Calculated properties

Within r2SCAN+U, KAg2FeV2O8 (P-3) is found to have a rms displacement along one axis at 0 K (K) of 0.069 Å, a rms displacement along one axis at 0 K (Ag) of 0.046 Å, a rms displacement along one axis at 0 K (Fe) of 0.042 Å, a rms displacement along one axis at 0 K (V) of 0.039 Å and a rms displacement along one axis at 0 K (O) of 0.066 Å.

CaV2O4 (Fddd) was studied in r2SCAN+U, where its rms displacement along one axis at 0 K (Ca) equals 0.046 Å, its rms displacement along one axis at 0 K (V) equals 0.039 Å and its rms displacement along one axis at 0 K (O) equals 0.054 Å.

BiTiNbO6 (P1) was studied in r²SCAN, where its highest phonon frequency equals 855 cm-1, its highest longitudinal phonon frequency at gamma equals 855 cm-1, its mean phonon frequency equals 348 cm-1, its Debye temperature of the mean phonon frequency equals 667 K, its widest phonon gap equals 9 cm-1 and its zero point energy equals 64.7 meV/atom.

Within HSE06 + SOC, valence-band holes in zinc chromate (ZnCrO4) (Cmcm) is found to have a Seebeck coefficient at 300 K (doping 1e+18 per cm³) of 539 μV/K, a Seebeck coefficient at 300 K (doping 1e+19 per cm³) of 342 μV/K, a Seebeck coefficient at 300 K (doping 1e+20 per cm³) of 160 μV/K and a Seebeck coefficient at 300 K (doping 1e+21 per cm³) of 65 μV/K.

Within r²SCAN, ordered Ge0.5Si0.5 (C2/m) is found to have a highest phonon frequency of 498 cm-1, a mean phonon frequency of 262 cm-1, a Debye temperature of the mean phonon frequency of 503 K, a widest phonon gap of 51 cm-1, a zero point energy of 48.7 meV/atom and an isochoric specific heat at 298 K of 0.425 J/(g K).

NiAs-type barium oxide was studied in r²SCAN, where its vibrational free energy (50 K) equals 32 meV/atom, its vibrational free energy (100 K) equals 28 meV/atom, its vibrational free energy (200 K) equals 8 meV/atom, its vibrational free energy (298 K) equals -22 meV/atom, its vibrational free energy (600 K) equals -157 meV/atom and its vibrational free energy (1000 K) equals -395 meV/atom.

Ho3Tl5 (Cmcm) was studied in r²SCAN, where its formation energy equals -0.39 eV per atom.

Within r²SCAN, Ba7Cl2F12 (P-6) is found to have a largest shear thickness coupling k2 of 1.7 %, a largest clamped film e31f of 0.28 C/m² and a largest harvesting figure of 0.91 GPa.

Within r²SCAN, Pr2Be2GeO7 (P-421m) is found to have a Frohlich coupling (hole) of 5.5 and a Frohlich coupling (electron) of 2.0.

Within r2SCAN+rVV10, ordered CdSn0.5Si0.5As2 (I-4) is found to have a rms displacement at 298 K (As, c) of 0.108 Å and a rms displacement at 298 K (As, perpendicular to c) of 0.102 Å.

Cs2CoSiO4 (Cmc21) (300 K) was studied in r2SCAN+U, where its cubic forces at classical thermal displacements percent of harmonic equals 17, its four phonon percent of heat carrying phonons scattering equals 14 and its tunnelling percent of conductivity equals 13.

Within r²SCAN, CaMg(AsO4)F (C2/c) (300 K) is found to have a lattice thermal conductivity of 2.4 W/(m K), an isotopically pure lattice thermal conductivity of 2.4 W/(m K), a lattice thermal conductivity in 100 nm grains of 2.2 W/(m K), a lattice thermal diffusivity of 0.95 mm²/s, an isochoric heat capacity of 2.55 MJ/(m³ K) and a heat capacity weighted anharmonic linewidth percent of frequency of 4.0.

Ba2BiIrO6 (Fm-3m) was studied in r²SCAN (remark: has imaginary modes; without LO-TO splitting), where its highest zone-center phonon equals 720 cm⁻¹.

AgCuPO4 (P21/c) was studied in r2SCAN and HSE06, where its highest polar longitudinal frequency equals 1122 cm-1.

Valence-band holes in barium hexafluoroarsenate (Ba(AsF6)2) (P1) was studied in HSE06 + SOC (remark: The holes are so heavy that they may hop rather than move in bands, which the calculation assumes), where its Seebeck coefficient at 600 K (doping 1e+18 per cm³) equals 865 μV/K, its Seebeck coefficient at 600 K (doping 1e+19 per cm³) equals 667 μV/K, its Seebeck coefficient at 600 K (doping 1e+20 per cm³) equals 469 μV/K and its Seebeck coefficient at 600 K (doping 1e+21 per cm³) equals 269 μV/K.

Within r²SCAN, CaS3O10 (P21/c) is found to have a rms displacement along one axis at 298 K (Ca) of 0.104 Å, a rms displacement along one axis at 298 K (S) of 0.102 Å and a rms displacement along one axis at 298 K (O) of 0.144 Å.

Cu2AuAsSe4 (I-42m) was studied in r2SCAN + SOC (remark: The undoped crystal's own electrons and holes change the coefficient by 10 μV/K or more up to 10²¹ per cm³ at 300 K, up to 10²¹ at 600 K and up to 10²¹ at 900 K, and the second set's often at heavier doping and lower temperature too. Those values hang on the overlap, and on giving electrons and holes the same relaxation time. r2SCAN can close a real gap), where its undoped carriers of each sign (300 K) equals 3e+20 per cm³, its undoped carriers of each sign (600 K) equals 3.8e+20 per cm³ and its undoped carriers of each sign (900 K) equals 5.2e+20 per cm³.

Y4Sb3 (I-43d) was studied in r2SCAN+rVV10, where its mean phonon frequency (Y) equals 124 cm-1 and its mean phonon frequency (Sb) equals 115 cm-1.

InAlO3 (R-3) was studied in r²SCAN, where its percent change of axes for 1 percent of volume (a) equals 0.30 and its percent change of axes for 1 percent of volume (c) equals 0.39.

Within r2SCAN+rVV10, Ba2Bi2O2Te3 (C2/m) is found to have a formation energy of -1.58 eV per atom.

Within r2SCAN+rVV10, gallium dichloride (GaCl2) (Pnna) is found to have a vibrational free energy (50 K) of 26 meV/atom, a vibrational free energy (100 K) of 19 meV/atom, a vibrational free energy (200 K) of -8 meV/atom, a vibrational free energy (298 K) of -46 meV/atom, a vibrational free energy (600 K) of -205 meV/atom and a vibrational free energy (1000 K) of -475 meV/atom.

SrSc2O4 (Pnma) (at 300 K) was studied in r²SCAN, where its lattice thermal conductivity equals 7.2 W/(m K), its isotopically pure lattice thermal conductivity equals 7.2 W/(m K), its lattice thermal conductivity in 100 nm grains equals 5.1 W/(m K), its lattice thermal diffusivity equals 2.7 mm²/s, its isochoric heat capacity equals 2.65 MJ/(m³ K) and its heat capacity weighted anharmonic linewidth percent of frequency equals 1.8.

Valence-band holes in half-Heusler YNiSb was studied in HSE06 + SOC, where its highest power factor over relaxation time (300 K) equals 4.9 ×10¹⁰ W/(m K² s), its highest power factor over relaxation time (600 K) equals 17 ×10¹⁰ W/(m K² s) and its highest power factor over relaxation time (900 K) equals 34 ×10¹⁰ W/(m K² s).

Holes in BaTa2N4 (Cc) was studied in r2SCAN + SOC, where its highest power factor over relaxation time (300 K) equals 8.1 ×10¹⁰ W/(m K² s), its highest power factor over relaxation time (600 K) equals 15 ×10¹⁰ W/(m K² s) and its highest power factor over relaxation time (900 K) equals 19 ×10¹⁰ W/(m K² s).